crystal	space group	case	theory	remark	result
amorphous In-Ga-Zn-O (In:Ga:Zn = 1:2:1)	-	O atom (bonded to 1 In, 1 Ga and 1 Zn; 3.68 Å from the defect) at an O vacancy (charge 0; the missing O was bonded to 1 In and 2 Ga; nearest metals In at 1.6 Å, Ga at 1.7 Å, Ga at 2.1 Å, Ga at 3.5 Å and Ga at 3.7 Å)	HSE06 on r²SCAN geometries	such values missed their lab check; a learned potential made the glass; the sign means little, as η is near 1	¹⁷O quadrupolar coupling constant C_Q -4.14 MHz
AlCl3/C54-TiSi2(001), clean surface	-	coverage 0.64 per nm², reacted: 3 of its Cl on 1 Ti, its Al on 2 Si and 2 Ti, inserted into a surface bond, and in the surface 2 Si-Si and 2 Si-Ti bonds opened and 1 Si-Ti and 1 Si-Si bonds formed	rev-vdW-DF2	not checked against measurements; the thin slab distorts; counts from the monomer, though the vapour can be largely dimers; the surface is metastable, as it has a lower form; other products may be lower	adsorption energy with surface reaction, referenced to the gas-phase molecule (exothermic negative) -2.97 eV
the gas-phase dissociative ionization e⁻ + SO(OH)2 → SO(OH) + OH⁺ + 2 e⁻	-	parent molecule: sulfurous acid	CCSD(T)//ωB97X-D3(BJ)	not checked against measurements	thermochemical threshold Eth(0 K) 16.06 eV
Pca2₁ ZrO2 with 6.25% Sc on cation sites, compensated by vacancies on 1.56% of O sites	-	(111)-oriented film, ε = +1% (biaxial), one Zr30Sc2O63 special quasirandom structure, monodomain, x1 along the long cell axis, x3 along P referenced to fluorite	LDA	not checked against measurements	second-order elastic constant C11 364 GPa; second-order elastic constant C22 381 GPa; second-order elastic constant C33 380 GPa; second-order elastic constant C23 130 GPa; second-order elastic constant C13 117 GPa; second-order elastic constant C12 149 GPa
hydroxylated m-HfO2(-111) slab with 2.3 singly coordinated and 2.3 bridge-bonded OH groups per nm² of surface	-	surface Hf atom (bonded to 6 O, and to N of the adsorbate; 1.8 Å below the adsorbate-free surface's top heavy atom; one of 2 alike) beside the adsorbed product of the step O-Hf(C5H5)(NMe2)2* + O3 → O-Hf(C5H5)(NMe2)(NMeCH2-OOOH)* (earlier: HfCp(NMe2)3 binds at O-H and loses NMe2 as HNMe2), coverage 0.76 × 10¹⁴ cm⁻²	PBEsol ΔSCF on r²SCAN+rVV10 geometries	its lab check passed, but had no case like this; its calibration, in a metal, may not carry over; the product may have lower forms; less sure for a transition metal in a compound	Hf 4f7/2 core ionization energy (relative to the vacuum level of the surface with no adsorbate, calibrated using one experimental peak) 20.98 eV
argutite (germanium(IV) oxide)	-	V_O-mediated F_O diffusion, path: the lowest for long-range travel, charge +1	HSE	a rival form or path lies close; not checked against measurements	minimum eigenvalue of ΔPij = Pij(saddle) − ⟨Pij(ground state)⟩, averaged over orientations, P being the elastic dipole tensor (positive for expansion) 12.4 eV; intermediate principal component of the activation elastic dipole, saddle point minus orientation-averaged ground state (positive if it expands the crystal) 14.6 eV; maximum eigenvalue of the elastic dipole difference P_saddle − ⟨Pgs⟩, with ⟨ ⟩ the average over orientations (positive = expansive) 36.4 eV
Mn_3 on clean TiN(100)	-	lowest-energy flat-lying configuration	r²SCAN+rVV10	its magnetic state differs between methods	closest Mn···Mn contact within the cluster 2.69 Å; nearest-neighbour distance to surface N 1.98 Å; Bader charge transfer from the cluster to the support (positive when the cluster loses electrons) 0.47 e; Σm_Hirshfeld over the cluster atoms (spin only) 13.2 μ_B; binding energy of the cluster to the surface, relative to the free cluster in the same frozen geometry (positive if bound) 5.40 eV
aluminum(III) oxide (Al2O3)	-	knocked-on oxygen atom, corundum phase, site bonded to 4 aluminum atoms, 190-atom box at 0 K, one simulation with 24.8 eV transferred to the atom, knock-on in the [-0.77 -0.23 1 0.05] direction, 53° from head-on with a bonded neighbor, initial line of flight missing the oxygen atom 2.5 Å ahead by 0.6 Å	r²SCAN molecular dynamics	-	recoil atom displacement after 2.62 fs 0.45 Å; recoil atom displacement after 3.99 fs 0.67 Å; recoil atom displacement after 5.44 fs 0.89 Å; recoil atom displacement after 8.83 fs 1.33 Å; recoil atom displacement after 13.35 fs 1.75 Å; recoil atom displacement after 19.2 fs 2.14 Å
reaction of MoO2I2 with CH3OH to form MoO2(CH3O)I and HI in the gas phase	-	-	transition-state theory with Eckart tunneling on r²SCAN-D4//ωB97X-D3(BJ)	the same calculation in ωB97M-V missed its lab check on rates	log10 k_HPL at 100 °C (k in cm³/molecule/s) -18.5; log10 k_HPL at 200 °C (k in cm³/molecule/s) -17.7; log10 k_HPL at 300 °C (k in cm³/molecule/s) -17.0; log10 k_HPL at 400 °C (k in cm³/molecule/s) -16.6
InGaZnO4 with an amorphous structure	-	O atom (neighbours Ga at 1.93 Å (which has 5 O), In at 2.05 Å (5 O), In at 2.10 Å (6 O), Zn at 2.34 Å (5 O)), quenched structure 1, no defects, broadening of 1 eV, energy axis shifted so the ZnO peak matches experiment	r²SCAN with a full core hole	such values missed their lab check; a learned potential made the glass	O K-edge XANES onset energy at σ = 0.25 Mb 532.00 eV; O K-edge absorption centroid position in the 528–548 eV window 538.82 eV; energy position of peak 1 of 2 in the O K-edge X-ray absorption near-edge structure 533.7 eV; photon energy of O K-edge absorption peak 2 of 2 540.2 eV
the aqueous conversion of [Zr(OH)2(H2O)6]²⁺ (dodecahedral, singlet) to [Zr(OH)2(H2O)4]²⁺ (octahedral, singlet)	-	balanced by liquid water	PBE0-D3(BJ)/SMD//B3LYP-D4 with no outer waters	not checked against measurements	ΔG° at 25 °C -19.2 kJ/mol
hafnium zirconate (HfZrO4)	Pc	S incorporated on the O sublattice (S_O), 0 charge state, polar o-phase, Hf and Zr ordered on alternate (001) planes, O site with O–Hf = 2.04–2.14 Å (×2) and O–Zr = 2.17 Å (×1)	r²SCAN	such values missed their lab check, which had only other elements; the frozen core may make Hf's shifts 10 to 20% too large	initial-state Hf 4f BE shift vs. pristine bulk (one atom at 2.4 Å from the defect center, lower-valued of 2 distinct environments there) -0.25 eV; Hf 4f BE(defective) − BE(pristine), initial state only, single atom, higher-valued of 2 kinds of site at 2.4 Å from the defect centre -0.14 eV